Calculated properties

crystal & symmetry & system & functional & result \\
\hline
Cd$_3$Zr & Pm$\bar{3}$m & - & r²SCAN+D3(BJ)-ATM & density of states within about 0.4 eV of the Fermi level 0.717 states/eV per atom \\
Al$_3$Co$_{20}$B$_6$ & Fm$\bar{3}$m & S substituting for B, 1 in 6 & GGA-PBEsol & density of states within about 0.4 eV of the Fermi level 1.064 states/eV per atom; spin polarisation near the Fermi level -38.32 %; largest spin moment on one atom 1.174 μB \\
InCu$_3$Sr$_2$Ge$_4$ & P$\bar{4}$m2 & Ga substituting for In, 1 in 4 & GGA-PBEsol & density of states within about 0.4 eV of the Fermi level 0.316 states/eV per atom \\
Ni$_6$HfSb & P4/mmm & Ta substituting for Hf, 1 in 4 & r2SCAN meta-GGA & density of states within about 0.4 eV of the Fermi level 0.557 states/eV per atom \\